Simulation summary

| Compound | System | Functional | Remark | Result |
|---|---|---|---|---|
| indium gallium oxide (amorphous, 1 In per 5 Ga) | Ga atom (bonded to 4 O; 2.66 Å from the defect) at an O vacancy holding two H (charge +2; as one H on metal and a hydroxyl; the missing O was bonded to 1 In and 2 Ga; nearest metals Ga at 1.8 Å, Ga at 1.9 Å, In at 2.3 Å, Ga at 3.1 Å and Ga at 3.3 Å) | LAK on r2SCAN geometries | such values missed their lab check; a learned potential made the glass; the sign means little, as η is near 1 | nuclear quadrupole coupling constant C_Q of ⁷¹Ga 12.3 MHz |
| Ga₂O₃ in the amorphous state | Ga atom (bonded to 5 O; 3.58 Å from the defect) at an O vacancy holding one H (charge +1; as H on metal; the missing O was bonded to 3 Ga; nearest metals Ga at 1.9 Å, Ga at 2.0 Å, Ga at 2.4 Å, Ga at 2.8 Å and Ga at 3.6 Å) | HSE06 on r2SCAN geometries | such values missed their lab check; a learned potential made the glass; the sign means little, as η is near 1 | nuclear quadrupole coupling constant C_Q of ⁷¹Ga -20.4 MHz |
| amorphous mixed oxide of indium, gallium and zinc in the atomic proportions 1:4:1 | Ga atom (bonded to 5 O; 2.97 Å from the defect) at interstitial H (charge -1; as H on metal; nearest metals Ga at 1.7 Å, Zn at 1.8 Å, Ga at 2.8 Å, Ga at 3.0 Å and Ga at 3.1 Å) | LAK on r2SCAN geometries | such values missed their lab check; a learned potential made the glass; usually not the lowest form at this charge | nuclear quadrupole coupling constant C_Q of ⁷¹Ga 15.2 MHz |
| gallium zinc oxide (amorphous, 2 Ga per 1 Zn) | Ga atom (bonded to 4 O at 1.81 to 1.85 Å), pristine, quenched model 3 | r2SCAN with semicore states | such values missed their lab check; a learned potential made the glass; the sign means little, as η is near 1 | nuclear quadrupole coupling constant C_Q of ⁷¹Ga 6.4 MHz |
| amorphous Ga-Zn oxide (Ga:Zn = 5:1) | Ga atom (bonded to 4 O; 2.73 Å from the defect) at an O vacancy with one H 3.9 Å away (charge +1; as H on metal; the missing O was bonded to 3 Ga; the metals nearest to the vacant site are Ga at 1.8 Å, Ga at 2.1 Å, Ga at 2.4 Å, Ga at 2.9 Å and Ga at 3.2 Å) | LAK on r2SCAN geometries | such values missed their lab check; a learned potential made the glass; the sign means little, as η is near 1 | nuclear quadrupole coupling constant C_Q of ⁷¹Ga 13.3 MHz |
| amorphous In-Ga-Zn oxide (In:Ga:Zn = 1:2:1) | Ga atom (bonded to 4 O; 3.83 Å from the defect) at an O vacancy (charge +2; the missing O was bonded to 1 In, 1 Ga and 2 Zn; nearest metals Ga at 2.5 Å, In at 2.6 Å, Zn at 2.6 Å, Zn at 3.4 Å and Ga at 3.5 Å) | HSE06 on r2SCAN geometries | such values missed their lab check; a learned potential made the glass; the sign means little, as η is near 1 | nuclear quadrupole coupling constant C_Q of ⁷¹Ga -26.2 MHz |
| indium gallium oxide (amorphous, 1 In per 2 Ga) | Ga atom (neighbours O at 1.82, 1.83, 1.84 and 1.97 Å; nearest metal Ga at 3.07 Å; 2.31 Å from the defect) at interstitial H (charge +1; as a hydroxyl; nearest metals Ga at 2.3 Å, In at 2.6 Å, In at 2.6 Å, Ga at 2.7 Å and Ga at 2.7 Å) | r2SCAN meta-GGA | such values missed their lab check; a learned potential made the glass | nuclear quadrupole coupling constant C_Q of ⁷¹Ga 25.1 MHz; electric-field-gradient (EFG) asymmetry η 0.44 |